Calculated properties

DFT (r2SCAN) run on ordered ZrAuAl1.5Ga0.5 (space group No. 69) finished: DOS near E_F (about ±0.2 eV) = 0.384 states/eV per atom
DFT (r2SCAN) run on Bi2LaAlO6 (space group No. 123) finished: DOS near E_F (about ±0.2 eV) = 0.061 states/eV per atom
TM run on CaNi2Al (space group No. 123) finished: DOS near E_F (about ±0.2 eV) = 0.568 states/eV per atom
DFT (r2SCAN) run on Pd3Au2AgPb2 (space group Amm2) finished: DOS near E_F (about ±0.2 eV) = 0.460 states/eV per atom
DFT (r2SCAN) run on Mo2HfVN4 (space group No. 160) finished: DOS near E_F (about ±0.2 eV) = 0.324 states/eV per atom, DOS spin polarization near E_F = -18.81 %, highest spin moment of any atom = 1.351 μ_B
DFT (PBEsol) run on LaMnOTe2 (space group C2/m) finished: DOS near E_F (about ±0.2 eV) = 0.308 states/eV per atom, DOS spin polarization near E_F = 30.54 %, highest spin moment of any atom = 3.998 μ_B
PBEsol+SOC run on Mg2Co2Si (space group P4/mbm) finished: DOS near E_F (about ±0.2 eV) = 0.696 states/eV per atom
r²SCAN-L run on B11 TiAu, +1.6% uniaxial strain along [001] finished: DOS near E_F (about ±0.2 eV) = 0.515 states/eV per atom, Fermi-surface average of v_F = 4.061 10⁵ m/s, strain-induced change in total energy = 0.905 meV atom⁻¹, uniaxial stress (tension positive) = 1.151 GPa
DFT-LDA run on ordered W0.5Mo0.5N (space group No. 187), on the lattice of NbMoN2 finished: DOS near E_F (about ±0.2 eV) = 0.552 states/eV per atom, Fermi-surface average of v_F = 5.908 10⁵ m/s
SCAN+rVV10 run on Hf2Ti2Al3 (space group No. 191), -1.5% uniaxial strain along [1-100] finished: DOS near E_F (about ±0.2 eV) = 0.479 states/eV per atom, strain-induced change in total energy = 2.971 meV atom⁻¹, uniaxial stress (tension positive) = -3.688 GPa
SG4 run on ZnY2Pd3 (space group P4/mmm) (remark: doubtful: the k-mesh, or the interpolation on it, may be too coarse) finished: DOS near E_F (about ±0.2 eV) = 0.496 states/eV per atom
DFT (PBEsol) run on ordered Ba0.5Sr0.5MgZnN2 (space group No. 38) finished: DOS near E_F (about ±0.2 eV) = 0.145 states/eV per atom